Simulation summary

| Formula | Space group | Case | Theory | Conduction-band effective mass [m₀] | expt. |
|---|---|---|---|---|---|
| hexagonal cadmium sulfide | - | P = 4.5 GPa | PBEsol | 0.13 | CdS (wurtzite, P63mc) at ambient pressure: electron mass = 0.21 m_e (300 K) |
| beta-lithium antimonide | - | uniaxial strain ε = +1.6% along [110] | GLLB-SC | 0.37 | - |
| MgZnO2 | P-4m2 | +1.6% biaxial strain in the (100) plane | r2SCAN | 0.29 | - |
| rock-salt calcium oxide | Fm-3m, #225 | - | PBE | 0.59 | CaO (phase not stated): electron mass = 0.5 m_e (700 K, Hall mobility) |
| zinc-blende gallium phosphide | - | - | PBEsol | 0.31 | electron mass = 0.25 m_e (n-type, cyclotron mass, B along [100], pulsed-field cyclotron resonance) |
| InB2N2P | P3m1 | - | LDA | 0.27 | - |
| potassium auride oxide | Pm-3m, #221 | - | GLLB-SC | 0.53 | - |
| magnesium germanium nitride | R-3m, #166 | - | PBEsol | 0.39 | - |
| perovskite cesium cadmium fluoride | - | - | LDA | 0.39 | - |
| 6H-silicon carbide | - | uniaxial strain ε = +3% along [0001] | r2SCAN | 0.63 | unstrained SiC (6H, P63mc): electron mass = 0.69 m_e |
| Li3As | P63/mmc | - | PBEsol | 0.28 | - |
| In2AlN3 | I-4m2, #119 | - | PBE | 0.09 | - |